DFT results

We ran PBE+rVV10L on hexagonal WTa2N3 (space group No. 189) and found that its calculated energy gap is 0.00 eV.

When ScVPSb (space group P63mc) (at 10 GPa) is calculated with PW91, the calculated energy gap is 0.00 eV.

We ran B3LYP on orthorhombic SnSiO4 (space group No. 65) (on the lattice of GeSiO4) and found that its calculated energy gap is 6.33 eV.

When rhombohedral Ru4GeSi3 (space group No. 146) (+3.6% biaxial strain in the (11-20) plane) is calculated with r2SCAN0 (remark: doubtful: the step to a band edge, which was taken from another method's bands, may not hold here), the calculated energy gap is 1.21 eV.